Computed values

| Formula | Symmetry | System | Theory | Formation enthalpy [eV atom⁻¹] |
|---|---|---|---|---|
| Cs2BaNb2O7 | Fmm2 | - | r2SCAN | -2.84 |
| SrMnSbF | P4/nmm | - | r2SCAN+rVV10 | -2.07 |
| Cs$_{24}$Pr$_{7}$CrO$_{24}$ | Cm | - | r2SCAN0 | -1.90 |
| Rb$_{3}$(SH)S | P2$_{1}$/c | - | r2SCAN+rVV10 | -1.04 |
| NaZr$_{3}$N$_{4}$ | Pm-3m | - | r2SCAN | -1.57 |
| PdV$_{2}$O$_{6}$ | C2/c | - | r2SCAN+U | -1.91 |
| Ca$_{12}$IrV$_{7}$O$_{32}$ | P1 | - | r2SCAN | -2.93 |
| ZrMnGe$_{2}$ | P1 | non-spin-polarized | r2SCAN | -0.34 |